Calculated properties

formula; space group; method; formation energy [eV per atom]
orthorhombic Mo3CoPt2; Pmma; PBEsol; -0.24
rhombohedral Sr2Nd2O5; R-3m; r²SCAN; -3.33
triclinic Sr2Ru2O9; P-1; r²SCAN; -1.62
trigonal Li8Ag24Po5; P-3; r²SCAN; -0.30
orthorhombic Ba3PtO4; Cmm2; r²SCAN; -2.29
fergusonite LaNbO4; C2/c; PBEsol; -3.21
CdHPO3; R-3; r²SCAN; -1.68
orthorhombic lead pyroarsenate; Imma; r²SCAN; -1.22